* laitakarite (Bi<sub>4</sub>Se<sub>3</sub>) [R-3m], (0001) facet: r2SCAN+rVV10 E<sub>surf</sub> 0.21 J/m²
* rhombohedral manganese orthotellurate (10-11) [R-3]: r²SCAN E<sub>surf</sub> 0.69 J/m²
* hexagonal Pt<sub>3</sub>Pd<sub>2</sub>Sr (10-11) [P6/mmm]: PBEsol E<sub>surf</sub> 1.74 J/m²
* rhombohedral Cr<sub>3</sub>N<sub>2</sub> (10-14) [R-3c]: r²SCAN E<sub>surf</sub> 1.74 J/m²